Computed values

We ran DD-PBE0 on HSE06 geometries on the Y-O pair (Y$_{Al}$–O$_{i}$) in α-Al$_2$O$_3$ (charge +1, spin 1/2, about C1 symmetry, nucleus: Al with 6 O at 1.79 to 2.09 Å, 2.71 Å from the atom with the most spin) (remark: the isotropic part lacks core polarization) and found that its isotropic ²⁷Al hyperfine coupling a is 0.87 MHz and its axial ²⁷Al hyperfine coupling b (A∥ = a + 2b) is 1.40 MHz.